Computed values

Q: What does HSE06 on r²SCAN geometries give for an O atom (neighbours Zn at 2.04 Å (which has 4 O), In at 2.15 Å (5 O), In at 2.18 Å (5 O), In at 2.18 Å (3 O); 2.98 Å from the defect) at an O vacancy with one H 2.5 Å away (charge 0; as H on metal; the missing O was bonded to 3 In; the metals nearest to the vacant site are In at 2.1 Å, In at 2.1 Å, In at 2.2 Å, Zn at 2.9 Å and Ga at 3.5 Å) in amorphous InGaZnO4 (cooled at 3 K/ps) (remark: not checked against measurements; a learned potential made the glass; it may ionize in a larger cell; this form is never the stable one in HSE06)?
A: The ¹⁷O a_iso is -81.5 MHz, the ¹⁷O hyperfine principal value (smallest in magnitude) is -72.3 MHz, the intermediate-magnitude principal value of the ¹⁷O hyperfine tensor is -73.3 MHz and the largest-magnitude principal value of the ¹⁷O hyperfine tensor is -99.0 MHz.